First-principles data

compound & symmetry & method & remark & alloy formation enthalpy from the C2/c parent compounds NaVO3 and LiVO3 [meV per atom] \\
\hline
NaLiV2O6 & C2/c & PBEsol & doubtful: the cell and its end members may not have kept one structure & -6.646 \\